DFT results

AlCl2 on the Al-terminated (100) surface of NiAl / rev-vdW-DF2 (remark: this method missed its lab check) / formation energy (reference species: Al(s), HCl(g), H$_{2}$(g)): -3.72 eV
a single Mn adatom on monolayer MoS2 under 1.5% of biaxial tension / r²SCAN+rVV10 (remark: may depend on the cell and k-mesh; functionals disagree on its spin) / closest S separation at the energetically most favourable adsorption site: 2.51 Å / z$_{ad}$ − z$_{top}$(clean) at the lowest-energy site: 1.65 Å / q$_{Bader}$ at the most stable adsorption site: 0.80 e / absolute Hirshfeld spin moment of the adatom at its most stable site: 5.33 Bohr magnetons
aqueous cleavage of the Si-O bond of Si(OH)3-OC(O)CH3 (a cluster model of deposited SiO2) by water (helped by H3PO4), 3 further explicit waters, etchant at 1 mol/L, associative path / PBE0-D3(BJ)/SMD//B3LYP-D4 (remark: this method missed its lab check; in ωB97M-V/SMD it lies below a neighboring minimum, so is no barrier from that side) / ΔG‡(TS2, H transfer) measured from the separated reactants at 25 °C: 24.2 kJ/mol
amorphous TiSi$_{2}$O$_{6}$ network, one Ne atom, at one cell's lowest site, centred 2.75 Å from the nearest atom of the undisturbed glass, closest contact Ne to O 2.86 Å, at rest / r²SCAN+rVV10 (remark: a learned potential made the glass; bonds of the glass change; counted from a lower form of the glass) / Bader topological charge of Ne: -0.02 e / largest single-atom displacement of the glass network: 0.73 Å / glass strain energy: 0.00 eV
amorphous Ga2O3, Ga atom (bonded to 5 O; to 4 O without the defect; 2.38 Å from the defect) at interstitial H (charge -1; as a hydroxyl; nearest metals Ga at 2.4 Å, Ga at 2.6 Å, Ga at 2.6 Å, Ga at 2.7 Å and Ga at 2.8 Å) / r²SCAN (remark: not checked against measurements; a learned potential made the glass; metals trap two of the electrons; includes a lasting rearrangement of the glass; without the cell's charged background, about 0.2 eV higher per unit of positive charge; with the core hole its sign may differ) / initial-state Ga 1s core-level binding energy shift relative to the Ga average in the defect-free film: -0.28 eV / ΔE$_{B}$(Ga 1s, initial state) with respect to the same site in the defect-free cell: -0.03 eV
orthorhombic Hf0.5Zr0.5O2(100) on amorphous Al2O3, O atom (bonded to 3 Al at 1.77 to 1.85 Å; 2.7 Å from the defect's centre; 2.4 Å into the amorphous Al2O3 from the interface) at an O vacancy (charge -1; spin moment 1 μB; at the interface) in a stack / r²SCAN ΔSCF on HSE06 geometries (remark: atoms' shifts narrowly missed their lab check; one small model of the interface; the alloy is an ordered stand-in; the mean of any spin-split line; includes this model's interface dipole) / ΔE$_{B}$(O 1s) relative to the mean defect-free o-Hf$_{0.5}$Zr$_{0.5}$O$_{2}$ line: 0.23 eV
Hf (P63/mmc), in shear on (10-10) along [-12-10], other stresses relaxed / r²SCAN / linear-elastic shear modulus: 62 GPa
rock-salt MgO, migration of the chromium interstitial, path: the lowest for long-range travel, charge +1 / r²SCAN (remark: the supercell may bias an open shell's anisotropy; not checked against measurements) / lowest principal component of the activation elastic dipole tensor, transition state minus the orientation average of the ground state (positive if the crystal expands): -17.1 eV / second-largest eigenvalue of the migration dipole tensor P$_{sad}$ − ⟨P$_{gs}$⟩, ground state averaged over its orientations, positive sign for dilation: 6.2 eV / largest principal value of the saddle-point elastic dipole tensor relative to the orientationally averaged ground-state dipole tensor (positive for lattice expansion): 12.2 eV